Simulation summary

RuFeIrSi in F-43m, (110) surface, 8.3 Å film by r2SCAN+rVV10 -> net magnetic moment μ 1.06 μB per atom